Calculated properties

According to binary-encounter-Bethe (BEB) theory on Hartree-Fock orbitals with an ωB97M-V threshold, gaseous Hdmae (name: 2-dimethylaminoethanol) (remark: not checked against measurements) has a total cross section for ionization by electron impact at 70 eV of 14.1 Å², a total cross section for ionization by electron impact at 100 eV of 14.0 Å², a total cross section for ionization by electron impact at 200 eV of 11.4 Å², a total cross section for ionization by electron impact at 500 eV of 6.83 Å² and a total cross section for ionization by electron impact at 1000 eV of 4.17 Å². At the LAK + Boltzmann transport with a constant mean free path level, epsilon-cobalt monosilicide (crystal structure from r2SCAN) (remark: not checked against measurements) shows a transverse orbital magnetoresistance Δρ/ρ at Bλ = 100 T nm (averaged over three axes) of 1.6 %, a transverse orbital magnetoresistance Δρ/ρ at Bλ = 1000 T nm (averaged over three axes) of 69 %, a three-axis-averaged longitudinal orbital magnetoresistance at Bλ = 100 T·nm of 0.27 % and a three-axis-averaged longitudinal orbital magnetoresistance at Bλ = 1000 T·nm of 5.0 %. At the harmonic transition-state theory on RPBE//rev-vdW-DF2 level, the Ir(PF3)2* → Ir(PF3)* + PF3* reaction on silicon-terminated IrSi(011) (axes b < a < c) shows a log10 of the forward rate coefficient in s⁻¹ at 200 °C of 1.8, a log10 of the forward rate coefficient in s⁻¹ at 300 °C of 3.6, a log10 of the forward rate coefficient in s⁻¹ at 400 °C of 5.0 and a log10 of the reverse reaction rate per site in s⁻¹ at unit coverages and 300 °C of 7.2. At the r²SCAN level, a Zn atom (neighbours O at 1.93, 2.03, 2.05 and 2.14 Å; H at 1.79 Å; nearest metal Zn at 2.88 Å; 1.79 Å from the defect) at interstitial H (charge -1; as H on metal; nearest metals Zn at 1.8 Å, In at 1.8 Å, Zn at 3.0 Å, Ga at 3.0 Å and In at 3.0 Å) in amorphous In-Ga-Zn-O (In:Ga:Zn = 2:1:2) (remark: not checked against measurements; a learned potential made the glass; usually not the lowest form at this charge; includes a lasting rearrangement of the glass; without the cell's charged background, about 0.2 eV higher per unit of positive charge; with the core hole its sign may differ) shows an initial-state ΔBE(Zn 1s) vs. the Zn mean in the defect-free film of 0.13 eV and a defect-induced initial-state shift in the Zn 1s binding energy of the same atom of 0.07 eV. According to rev-vdW-DF2, the Si-terminated PtSi(011) surface with one Si atom at 5.1 Å depth replaced by S (b < a < c setting) has a S height above the topmost atoms of the clean surface of -5.01 angstrom, an off-center displacement of S of 0.24 angstrom, a r(S–nearest Pt) of 2.50 angstrom, a r(S–nearest Si) of 3.05 angstrom, a net Bader charge of S of -0.31 e and a max. host atom displacement of 0.37 angstrom. At the r²SCAN level, a free-standing 1.78 nm thick (11-20) film of osmium (Os) [P63/mmc] (13 monolayers, 300 K, transport along [1-100]) (remark: not checked against measurements; the relaxation wasn't fully converged; magnetic here, unlike the bulk, perhaps spuriously; functionals differ widely on its moments) shows a ballistic conductance per unit width at E − E_F = -0.2 eV of 13.7 G₀/nm, a ballistic conductance per unit width at E − E_F = -0.1 eV of 13.7 G₀/nm, a ballistic conductance per unit width at E − E_F = +0.1 eV of 13.8 G₀/nm and a ballistic conductance per unit width at E − E_F = +0.2 eV of 16.3 G₀/nm. According to transition-state theory on optB88-vdW//r²SCAN+rVV10, the reaction N-H* + RuO4 → N-RuO3(OH)* on amorphous Si3N4 with 4.3×10¹⁴ cm⁻² NH2 and 4.3×10¹⁴ cm⁻² NH (lateral cell area 1.16 nm², under 10 Pa of gas) (remark: r2SCAN+rVV10 missed its lab check on sticking probabilities; a lower path may exist; a spin crossing wasn't calculated; an electron probably moves on adsorption; its edge-sharing tetrahedra may be unusually reactive; its electronic state is in doubt; one patch of a glass that a learned potential made; the slab has a lower form; with estimated vibrations) has a log10 of the rate constant from the adsorbed state in s⁻¹ at 250 °C of 2.3. At the optB88-vdW//rev-vdW-DF2 level, Rh–Cl bond cleavage in adsorbed RhCl on Rh(211), leaving Rh* and Cl* (remark: this method puts whole depositions too far uphill) shows an energy of reaction with all species adsorbed separately of -0.06 eV. At the r²SCAN on r²SCAN+rVV10 geometries level, a surface W atom (bonded to 10 W, and to Si of the adsorbate; level with the adsorbate-free surface's top heavy atom) beside reacted SiHCl3 (split into Cl2HSi (on W) and Cl (on W)) on adsorbate-free W(110) (θ = 0.88 nm⁻²) (remark: other products may be lower) shows a ground-state Bader charge of W of 0.06 e and a final-state partial charge on W from Bader analysis, including the charge of the core hole of -0.54 e. At the r²SCAN with semicore states level, an O atom (bonded to 3 In at 2.07 to 2.09 Å) in amorphous-phase In2O3 (defect-free, melt-quenched sample 2) (remark: such values missed their lab check; a learned potential made the glass) shows a ¹⁷O quadrupole coupling constant (C_Q) of 3.95 MHz. According to PBEsol ΔSCF on r²SCAN+rVV10 geometries, a surface Si atom (bonded to 3 Si, and to Hf of the adsorbate; 0.2 Å below the adsorbate-free surface's top heavy atom; one of 2 alike) beside intact adsorbed HfI4 on adsorbate-free Si(100) with buckled Si-Si dimers in a p(2×2) arrangement (θ = 0.85 nm⁻²) (remark: its lab check passed, but had no case like this) has a binding energy E_b of the silicon 2p3/2 level with respect to the vacuum level of the surface without adsorbates (calibrated to one measured line) of 103.68 eV and a ΔBE(Si 2p3/2) vs. the substrate peak of -0.66 eV. At the optB88-vdW//rev-vdW-DF2 level, CH3NH2* → CH3NH* + H* on the Mo/N-terminated β-Mo2N(001) surface (remark: the same calculation in rev-vdW-DF2 missed its lab check) shows an activation energy from the adsorbed reactant of 1.09 eV and an E_TS relative to the gas-phase reactant of -0.42 eV. At the PBEsol ΔSCF on r²SCAN+rVV10 geometries level, a C atom (bonded to 3 H and N; one of 2 alike) of intact adsorbed SiMe3(NMe2) on Ru(0001) surface with a 1/4 ML p(2×2) oxygen adlayer in hcp hollow sites (θ = 0.99 nm⁻²) (remark: not checked against measurements) shows a C 1s binding energy plus the adsorbate-free surface's work function, minus the 1s binding energy of C bonded to 3 H and one N in gas-phase Me3SiNMe2 of -0.71 eV. According to r²SCAN on r²SCAN+rVV10 geometries, a Ge atom (bonded to 2 Cl, and to O of the surface) of intact adsorbed GeCl2 on (0001)-oriented α-Al2O3 with its surface hydroxylated to 15.3 bridging OH per nm² (θ = 0.73 nm⁻²) has a ground-state Bader charge of Ge of 1.16 e, a final-state partial charge on Ge from Bader analysis, including the charge of the core hole of 1.45 e and a Bader electron gain ΔN of the adsorbate in response to core ionization (overestimates the transferred charge) of 0.26. At the DD-r²SCAN level, a Se_O center in m-hafnium(IV) oxide (4-fold Hf-coordinated O site, mean distance 2.20 Å, total magnetic moment 1 μB for q = +5 and 0 μB for q = +4) (remark: it has rearranged away from the named sites; one charge is never the lowest (negative U); an unsure charge correction; such values missed their lab check) shows a vertical emission energy for radiative electron capture at charge state +5 of 5.16 eV. At the HISS + one-dimensional multiphonon theory with HSE06 coupling level, Va_Ga-Va_O in indium gallium zinc oxide (InGaZnO4) [P2/m] (cation-ordered model, O sublattice site surrounded by 2 Ga + 2 Zn at 1.99 Å on average, spin moment 1 μB at charge +2 and 2 μB at charge +1, higher-energy local minimum at charge +2) (remark: may be a broken-symmetry spin state; one charge is never the lowest (negative U); other routes probably dominate; such values missed their lab check badly, and real capture can be far faster) shows a direct non-radiative multiphonon capture cross-section for holes at room temperature, defect initially in charge state +1 of 1.8e-20 cm². According to HISS, interstitial H in amorphous In-Zn oxide (In:Zn = 1:5) (150-atom sample no. 3, Fermi level at the conduction band minimum, against ½H2) (remark: a learned potential made the glass; not checked against measurements; includes a lasting rearrangement of the glass) has a lowest formation energy over all sites for a hydroxyl next to two trapped electrons at charge -1 of -0.52 eV. According to transition-state theory on ωB97M-V//r²SCAN+rVV10, the reaction O-H* + HfCl4 → O-HfCl3* + HCl at a full inhibitor layer of trimethoxy(phenyl)silane (bound by SiPh(OMe)3 + H* → SiC8H11O2* + CH4O; 2.1 per nm²) on amorphous SiO2 with 4.1 OH per 100 Å² of surface (lateral cell area 1.45 nm², under 10 Pa of gas) (remark: not checked against measurements; one patch of a glass that a learned potential made; the slab has a lower form; with estimated vibrations) has a log10 of net reaction events per site per second at 150 °C, disregarding competing reactions of 2.9, a log10 of net reaction events per site per second at 250 °C, disregarding competing reactions of 4.0 and a log10 of net reaction events per site per second at 350 °C, disregarding competing reactions of 4.0. According to PBEsol, Ca4Ti3O10 (Ruddlesden-Popper) (under stress-free conditions) (remark: not checked against measurements; the Ruddlesden-Popper cell can't hold tilts that may lower it) has an energy relative to 3 perovskite CaTiO3 + 1 rock-salt CaO of 96.8 meV per formula unit. At the HSE06 ΔSCF on r²SCAN geometries level, Nb on Zr's site in monoclinic ZrO2 [P21/c] (charge +1, atom: Zr with 7 O at 2.05 to 2.24 Å, 3.9 Å from the defect) (remark: such values missed their lab check, which had only other elements) shows a Zr 3d core-level shift relative to the perfect crystal of 0.27 eV. According to a mean-field microkinetic model on optB88-vdW//rev-vdW-DF2 (worse than guessing on published processes), thermal ALD of RuSi on Ru/Si-terminated CsCl-type RuSi(110) from Ru(dmbd)(CO)3, then SiH4, then H2 (doses: 10 Pa for 2 s then 100 Pa for 10 s then 100 Pa for 10 s, with 5 s purges, dmbd: 2,3-dimethylbutadiene) (remark: this model missed its lab check; growth from the precursor alone may be false; the model has no sink for the precursor's carbon, so any that stays limits growth; self-limited growth, off the film's composition, with solid SiC favoured) has a net growth per cycle (GPC) of Ru at 300 °C of 0.98 atoms/nm² and a net growth per cycle (GPC) of Si at 300 °C of 1.5 atoms/nm². At the r²SCAN+rVV10//rev-vdW-DF2 level, CH3C(CH2)CH3 adsorbed on the Mo (321) facet (remark: the same calculation in rev-vdW-DF2 missed its lab check) shows an E_ads (negative if bound) of -1.95 eV and a formation energy with CH4(g) and H2(g) as reference states of 1.75 eV. At the HSE06 level, a Va_N center in cubic boron nitride (charge 0, spin 1/2, about D2d symmetry, nucleus: B with 4 N at 1.56 Å, 2.52 Å from the atom with the most spin, mean of 8 alike) shows a nuclear quadrupole coupling constant of ¹¹B of 0.06 MHz, a net unpaired spin inside the atomic Voronoi polyhedron of 0.008 electrons, a N_s↑ − N_s↓ in the atom's PAW sphere of 0.002 electrons and a N_p↑ − N_p↓ in the atom's PAW sphere of 0.005 electrons. According to PBE0-D3(BJ)//ωB97X-D3(BJ), the gas-phase dissociative electron attachment e⁻ + InH(OMe) → InH + OCH3⁻ (remark: not checked against measurements) has a thermodynamic threshold energy at 0 K of 0.36 eV.